Q: What does SevenNet-0 (machine-learned potential) give for ScRuNiZn (110) [F-43m] (d_slab = 6.4 Å)?
A: The γ_surf is 1.43 J/m^2.

Q: What does DFT-PBEsol give for Li3TaO4 [Pmn21]?
A: The arithmetic mean of the Voigt and Reuss shear moduli is 18.24 GPa, the Hill Young's modulus EH is 48.06 GPa, the ν_VRH is 0.318, the longitudinal acoustic velocity (polycrystalline average) is 3.711 km/s, the aggregate shear-wave velocity VS is 1.918 km/s and the θD from the mean sound velocity is 286.4 K.

As measured, CsK2Sb (cubic, Fm-3m) has an electron affinity of 1.1 eV (p-type).
Task: estimate the SCAN+rVV10 result for the (110) surface of CsK2Sb [Fm-3m] (9.1 Å film).
Answer: E_vac − E_CBM 2.35 eV

Task: estimate the DFT (r2SCAN) result for Ca2RuH6 (111) [Fm-3m] (d_slab = 8.2 Å).
Answer: E_vac − E_CBM 1.15 eV

Q: What does DFT-PBEsol give for LiAgHgSiSe4 [Pc]?
A: The mixing enthalpy with respect to Pmn21 Li2HgSiSe4 and Pmn21 Ag2HgSiSe4 is -1.634 meV atom⁻¹.

Q: What does DFT (r2SCAN) give for ScNi2Sb (110) [Fm-3m] (d_slab = 8.7 Å) (remark: doubtful: it includes the strain energy of another functional's geometry)?
A: The γ_surf is 1.09 J/m^2.

Q: What does DFT (r2SCAN) give for SrLaGa2 (010) [P21/m] (d_slab = 10.8 Å)?
A: The electron work function is 2.95 eV.

Q: What does r2SCAN+D3(BJ)-ATM give for a neutral native vanadium interstitial in V2Te3 [R-3c] (simulation box of 30 atoms)?
A: The density of states N(E) averaged over approximately EF ± 0.4 eV is 0.671 states/eV per atom, the spin polarization near the Fermi level is 4.72 %, the total spin magnetic moment of the cell is 2.159 μ_B and the maximum site-projected spin moment is 2.401 μ_B.

Task: estimate the DFT (LDA) result for Sr2Ag (101) [I4/mcm] (d_slab = 15.8 Å) (remark: doubtful: it includes the strain energy of another functional's geometry).
Answer: γ_surf 0.47 J/m^2

Q: What does DFT-PBEsol give for a slab model of the (001) surface of La3Ga2Ge4 (≈8-Å-thick layer, indices in the ordered crystal's lattice basis)?
A: The calculated E_gap is 0.00 eV.

Task: estimate the DFT (r2SCAN) result for Sr2Ga2Ge [C2/m].
Answer: density of states N(E) averaged over approximately EF ± 0.2 eV 0.310 states/eV per atom

Task: estimate the SG4 result for TlCdInBr6 (11-20) [P312] (d_slab = 14.0 Å).
Answer: E_vac − E_CBM 4.06 eV

Task: estimate the DFT-PBEsol result for the (11-20) surface of Co2NiCu [R3m] (6.2 Å film).
Answer: electron work function 4.59 eV

Task: estimate the DFT-PBEsol result for Pt2NiPd5Ge4Si4 [I4mm].
Answer: V/N 14.5 Å³ per atom

Q: What does DFT-PBEsol give for a neutral Al vacancy (site 7 of 7) in Mg3Al13 [Amm2] (32-atom cell) (remark: doubtful: the k-mesh, or the interpolation on it, may be too coarse)?
A: The density of states N(E) averaged over approximately EF ± 0.4 eV is 0.374 states/eV per atom.

Task: estimate the DFT (r2SCAN) result for SrMgCu2Ga2 (11-20) [P-3m1] (d_slab = 8.5 Å).
Answer: γ_surf 1.00 J/m^2

Q: What does r2SCAN+SOC give for a Zn atom occupying a Cu lattice site (Zn_Cu) (site 1 of 2) in enargite-type Cu3SbS4 (on 1 of 12 sublattice sites)?
A: The density of states N(E) averaged over approximately EF ± 0.4 eV is 0.306 states/eV per atom.

Q: What does hybrid DFT (HSE06) give for a Ti atom occupying a Nb lattice site (Ti_Nb) (site 1 of 2) in NbRh [P2/m] (on 1 of 12 sublattice sites) (remark: doubtful: the cell isn't fully relaxed)?
A: The substitution energy is -1.29 eV.

Task: estimate the WC result for RhNi4Cu4 (001) [I4/mmm] (d_slab = 7.0 Å).
Answer: calculated E_gap 0.00 eV

Q: What does DFT (r2SCAN) give for a neutral Ta vacancy (site 3 of 3) in Ta3TiV2C6 [P3m1] (48-atom cell)?
A: The density of states N(E) averaged over approximately EF ± 0.4 eV is 0.331 states/eV per atom.

Q: What does rev-vdW-DF2 give for LiSnBr3 [Cmc21]?
A: The hole conductivity effective mass (directional harmonic mean) is 2.265 m_0.

Q: What does DFT-PBEsol give for Ti5Sb (010) [Cmmm] (d_slab = 19.5 Å)?
A: The density of states N(E) averaged over approximately EF ± 0.2 eV is 1.446 states/eV per atom.

Q: What does r2SCAN+D3(BJ)-ATM give for TiTaNb2N4 (110) [P4mm] (d_slab = 4.3 Å)?
A: The density of states N(E) averaged over approximately EF ± 0.2 eV is 0.595 states/eV per atom.

Q: What does DFT (r2SCAN) give for a neutral Al-on-Ag antisite (site 3 of 4) in Ag8Al3 [C2/m] (33-atom cell)?
A: The density of states N(E) averaged over approximately EF ± 0.4 eV is 0.250 states/eV per atom.